Calculated properties

| Crystal | Space group | System | Theory | Remark | Result |
|---|---|---|---|---|---|
| amorphous oxide of In and Ga in the atomic ratio 2:1 | - | Ga atom (neighbours O at 1.89, 1.89, 1.94, 2.04 and 2.04 Å; nearest metal Ga at 3.08 Å; 3.77 Å from the defect) at interstitial H (charge +1; as a hydroxyl; nearest metals In at 2.6 Å, In at 2.8 Å, In at 2.8 Å, Ga at 3.3 Å and In at 3.6 Å) | r²SCAN | not checked against measurements; a learned potential made the glass; without the cell's charged background, about 0.2 eV higher per unit of positive charge; with the core hole its sign may differ | Ga 1s BE shift (initial state only) vs. mean Ga BE of the defect-free film 0.12 eV; change in the atom's initial-state Ga 1s binding energy on introducing the defect -0.30 eV |
| substitutional Ag on the Si site at the Si-terminated CoSi2(111)/β-Si3N4(0001) coincidence interface | - | most compressed Si site substituted (one solute per 0.49 nm²), 4:1 commensurate cells, misorientation 0°, Si3N4 strains -1.2% and -1.2% | r²SCAN | not checked against measurements; an idealized interface, with no sites tried inside the Si3N4; depends on the coverage, as the cell is narrow | E_seg relative to a substitutional site in bulk CoSi2 (negative if bound) 0.33 eV |
| molybdenum cobalt boride MoCo2B4 | Immm, orthorhombic | - | r2SCAN + spin-orbit coupling + Boltzmann transport | the same calculation in r2SCAN missed its lab check | electron-phonon resistivity at 295 K along [100] 10.9 μΩ cm; ρ_ph along the b axis at 295 K 8.92 μΩ cm; electrical resistivity due to phonon scattering at 295 K, current along c 15.0 μΩ cm; average electrical resistivity over crystal directions at 295 K, phonon scattering only 11.1 μΩ cm |
| gaseous BBr | - | name: boron monobromide | G0W0@ωB97X-D3(BJ)//ωB97X-D3(BJ) | - | ionisation energy of occupied level 1, counted from the highest, degenerate levels grouped 10.0 eV; ionisation energy of occupied level 2, counted from the highest, degenerate levels grouped 12.5 eV; ionisation energy of occupied level 3, counted from the highest, degenerate levels grouped 16.3 eV |
| intact Al–O bond close to the Al2O3/In0.5Ga0.5As(001) interface with As termination | - | 1.0 Å into the amorphous Al2O3 from interface 1, the upper As-terminated (001) face of In0.5Ga0.5As against Al2O3, total charge 0, reaction: Al-O + HCl → Al-Cl + H-O | HSE06 | one path at one site in one model; the bonds that change differ from those named; an end point may not be fully relaxed; more than one step, with one saddle converged; the path dips below its start; not checked against measurements | E_a (forward) 1.48 eV |
| gallium phosphide GaP | - | Si–Si defect pair (Si_Ga–Si_Ga), charge +1, spin 1/2, about C2v symmetry, nucleus: Ga with 4 P at 2.34 to 2.37 Å, 3.86 Å from the atom with the most spin, mean of 2 alike | r2SCAN on HSE06 geometries | the isotropic part lacks core polarization; in a test radical the isotropic part was over 25% off the all-electron value | isotropic hyperfine parameter a(⁶⁹Ga) 240 MHz; b(⁶⁹Ga) (axial hf term, A∥ = a + 2b) 8.87 MHz |
| clean (110) facet of RuO2 | - | ordered monolayer of the carboxylic acid C7H6O2 (R-COOH → RCOO* + H*, R = phenyl, H* on a surface anion), packing density 3.4 molecules/nm², 2 per supercell | r2SCAN+rVV10 on rev-vdW-DF2 geometries | not checked against measurements; r2SCAN+rVV10's magnetism here may be an artefact; without spin, though the layer may be magnetic | per-molecule reaction energy ΔE_r (from the uncoated surface and gaseous reactant, ΔE_r < 0 favorable) -2.79 eV |
| amorphous oxide with a metal composition of In:Ga:Zn = 2:1:3 | - | In atom (bonded to 5 O; to 6 O without the defect; 2.42 Å from the defect) at an O vacancy (charge 0; the missing O was bonded to 3 In and 1 Zn; nearest metals In at 1.9 Å, Zn at 2.3 Å, In at 2.4 Å, In at 2.5 Å and Zn at 2.8 Å) | HSE06 on r2SCAN geometries | such values missed their lab check, which had only other elements; a learned potential made the glass; it may ionize in a larger cell | C_Q(¹¹⁵In) 179 MHz |